DFT results

r2SCAN gives TiNi7 (P-6m2, No. 187) (on the lattice of VNi7) a maximum spin magnetic moment on a single atom of 0.688 μ_B. r²SCAN0 gives MnTcF6 (Fm-3m) (spins ferromagnetic) a maximum spin magnetic moment on a single atom of 4.674 μ_B.